DFT results

At the RPBE//r2SCAN+rVV10 level, the reaction NH2(surface) + HBr(g) → Br(surface) + NH3(g) on GaN(10-10), with one NH2 on each top Ga and one H on each top N, after replacing 4.1 NH2 per nm² by Br (0.99 nm² cell) (remark: not checked against measurements) shows a cumulative average reaction energy up to this coverage, starting from zero of -0.97 eV and an average reaction energy from 2.0 per nm² to this coverage of -0.86 eV.
At the RPBE//r2SCAN+rVV10 level, the reaction HF(g) → HF(surface, split or whole) on 4H-SiC(11-20), originally bare, with an adsorbed HF density of 0.9 nm⁻² (surface unit cell of 1.07 nm²) (remark: r2SCAN+rVV10 missed its lab check on metals) shows a cumulative average reaction energy up to this coverage, starting from zero of -3.29 eV.